Simulation summary

rVV10 run on rock-salt InN (remark: doubtful) finished: electronic density of states near the Fermi level (within about 0.4 eV) = 0.051 states/eV per atom